Calculations on an O atom (bonded to 1 In and 2 Ga; 2.91 Å from the defect) at interstitial H (charge -1; as H on metal; nearest metals In at 1.8 Å, In at 2.0 Å, Ga at 3.0 Å, Ga at 3.0 Å and In at 3.1 Å) in a-InGaZnO₄ with DFT (r2SCAN) (remark: such values missed their lab check; a learned potential made the glass; usually not the lowest form at this charge; includes a lasting rearrangement of the glass) yield a ¹⁷O QCC (C_Q) of 4.53 MHz and a quadrupole asymmetry parameter η of 0.81.